DFT results

[r²SCAN] Co14Al in P4_2/mnm: largest atomic moment = 2.05 μB, magnetisation = 1.77 T, size of the spin polarisation at Fermi level = 68 %, lead of parallel spins over the best other order = 180 meV per magnetic atom
[r²SCAN] Li24CoNb7O32 in Cm: shear modulus = 63 GPa, Young's modulus = 157 GPa
[r²SCAN] FeCo6Ga3 in P2_1/m: shear modulus = 93 GPa, Young's modulus = 241 GPa
[a hydrogen-like model (on r²SCAN+rVV10's band mass)] Al4SbAs3 in P-43m, Sn on Al's site (remark: a hydrogen-like estimate): defect's donor level by HSE06, below the conduction-band bottom = 0.03 eV, defect's deepest level by HSE06, from the nearer band edge = 0.03 eV
[r²SCAN] SmBN2 in R-3c: bulk modulus = 165 GPa
[r²SCAN+rVV10] AlB2-type YB2 in P6/mmm: density = 5.06 g/cm³, energy above competing phases = -20 meV/atom, cohesive energy = 6.30 eV/atom, states at Fermi level = 0.29 per eV per atom; vs experiment: density 5.05 g/cm³ (AlB2 type, calculated from the unit cell)
[HSE06 (on a learned potential's structures, which DFT didn't relax again where its forces were small, with any size correction from that potential's own relaxations, and in HSE06's lattice)] MgZn3O4 in Pmn21, ion: Cu, by: interstitial, directions: 3 (remark: here with no correction for the supercell's size): migration barrier for interstitial Cu in all three directions, by HSE06 = 0.70 eV
[r²SCAN] LaAuO3 in Pbcm: density = 8.43 g/cm³, cohesive energy = 5.27 eV/atom
[r²SCAN] HfVW(121) in Imma (remark: on (121), with the saddle 0.92 eV below the gas): barrier to splitting gaseous H2O in r2SCAN = 0.00 eV
[r²SCAN, of the electrons alone, at long wavelengths] ordered Ge0.5Si0.5O2 in P3_121: refractive index = 1.627, birefringence = 0.017
[optB86b-vdW] Tl2SrTe2 in R-3m: net magnetic moment = 0.00 μB/atom
[r²SCAN+rVV10] Ba2RuO3 in Immm: net magnetic moment = 0.00 μB/atom
[r²SCAN] cadmium germanium nitride in I-42d: density = 6.78 g/cm³, energy above competing phases = 10 meV/atom, cohesive energy = 3.73 eV/atom
[r²SCAN] half-Heusler HoPtSb: volume = 23.4 Å³/atom
[r²SCAN] Ba2HfO4 in I4/mmm: elongation of the equilibrium shape = 1, flatness of the equilibrium shape = 1.6, share of the equilibrium shape on its main form of face = 44 %, mean surface energy of the equilibrium shape = 0.85 J/m², formation energy of a 5 nm particle = -3.298 eV per atom, sphericity of the equilibrium shape = 0.86
[r²SCAN] Y5Sn4 in Cmce: volume = 28.7 Å³/atom
[HSE06] Sr16LaY7Ta8O48 in I4/m: theoretical band gap = 5.33 eV
[r²SCAN] Ca4Ti4O11 in P1: volume = 11.9 Å³/atom
[r²SCAN] Sb3AsSe6 in R3: formation energy = -0.21 eV/atom
[HSE06] Sb24BAs7S48 in Cm: theoretical band gap = 1.60 eV
[G0W0@r²SCAN] zinc silicate-II: theoretical band gap by G0W0 = 5.68 eV; vs experiment: Zn2SiO4 (willemite, R-3): band gap 5.4 eV
[r²SCAN] Zr3As(211) in P4_2/n: surface energy = 1.76 J/m2
[the study of a defect in HSE06 (with r²SCAN's lattice and size correction)] ordered Hf0.75Zr0.25O2 in P-1, Mo_{Zr} center: defect's donor level by HSE06, below the conduction-band bottom = 2.98 eV, defect's acceptor level by HSE06, above the valence-band top = 3.88 eV, defect's deepest level by HSE06, from the nearer band edge = 2.56 eV
[r²SCAN] Sc2ZnGa5 in P4/mmm: formation energy = -0.51 eV/atom
[the study of doping limits (r²SCAN, against HSE06's band edges)] TiSnSe3 in Pnma: n-type doping limit below the conduction-band bottom = -0.139 eV
[r²SCAN] BaTm2Se4 in Pnma (remark: 4f moments left out): net magnetic moment = 0.00 μB/atom
[HSE06] GaAl2Sb3 in Cc: theoretical band gap = 1.55 eV
[r²SCAN+rVV10] CdBe4Te5 in I-4m2: formation energy = -0.44 eV/atom
[r²SCAN] Hf6Al7(10-11) in R-3m: surface energy = 1.94 J/m2
[r²SCAN] DyIr6B4 in Pmmm: volume = 14.2 Å³/atom
[r²SCAN] Sc12Al11SbN24(10-1) in Pm (remark: may be polar): surface energy = 1.74 J/m2
[HSE06] melilite-type dicalcium magnesium disilicate: theoretical least direct gap = 6.75 eV, density = 2.95 g/cm³, energy above competing phases = 23 meV/atom; vs experiment: density 2.944 g/cm³ (åkermanite, 298 K)